B on Si's site next to Bi on Si's site in diamond cubic Si (space group Fd-3m) (charge 0, C3v symmetry, local vibrational mode: the only one, 2-fold degenerate) was studied in HSE06 at r2SCAN's lattice, where its ω_harm (64-site cell, 1 k-point) equals 667 cm-1.
Within r2SCAN+rVV10, the band of the symmetric C-H stretch of CH3 bonded to Si (2 modes per cell) at the reacting site after the step O-H* + SiMe3Cl → O-SiMe2Cl* + CH4 on α-cristobalite SiO2(101) with 4.9 single silanols per nm² (1.6 nm² cell) (remark: such values missed their lab check in r2SCAN+rVV10; the product may have lower forms) is found to have an intensity-weighted band centre (harmonic) of 3014 cm-1, an anharmonic vibrational frequency in the Morse approximation of 2889 cm-1 and a harmonic wavenumber ν̃ of the deuterated analogue (D instead of H) of 2166 cm-1.
the gas-phase dissociative electron attachment e⁻ + Mo(NtBu)Br → MoBr⁻ + NtBu was studied in B2GP-PLYP-D3(BJ)//ωB97X-D3(BJ) (remark: not checked against measurements), where its reaction threshold energy from thermochemistry at 0 K equals 3.69 eV.
the gas-phase reaction MgCp2(NH2Me) → MgCp2 + MeNH2 was studied in ωB97M-V//PBE0-D3(BJ) in PySCF (remark: not checked against measurements), where its bond-breaking enthalpy at 298 K equals 45.5 kJ mol⁻¹.